Computed values

| crystal | space group | case | theory | remark | ΔE relative to the P3m1 ordered structure (16% unlike pairs) [meV/atom] |
|---|---|---|---|---|---|
| Zr3S2Se2Te2 | P3m1 | P3m1 order with 21% unlike pairs | rev-vdW-DF2 | doubtful: a label or description may not fit the structure that was computed | -42.61 |